Simulation summary

Hg3MgS2Se2 (Cmm2) by PET-OMAD-S (machine-learned potential) -> mean atomic volume 26 Å³ per atom
Ti3W3Ge2Si (P-62m) by rMS-RPBEl -> mean atomic volume 15 Å³ per atom
Sc4PSe3 (Pm-3m), +2% equibiaxial strain in (111), other strain components zero by PET-OMAD-S (machine-learned potential) -> strain energy Es 10.12 meV atom⁻¹, mean in-plane stress σ∥ (positive = tensile) 4.048 GPa
Hf3InN (Pm-3m) by DFT (PBEsol) -> mean atomic volume 17 Å³ per atom
RuTaO4 (I4_1md) by SevenNet-l3i5 (machine-learned potential) (remark: without LO-TO splitting) -> ω_max(Γ) 780 cm^-1
HfTi2S3Se2Te (Cm) by rVV10 -> enthalpy of formation -1.3 eV atom⁻¹
Mg2ZnAs2 (P3m1) by HSE12s -> theoretical direct band gap 1.526 eV
Ni6SnSb (P-6m2) by vdW-DF2 -> wavenumber of the lowest-lying optical phonon at the Brillouin zone centre (negative if imaginary) 78.45 cm^-1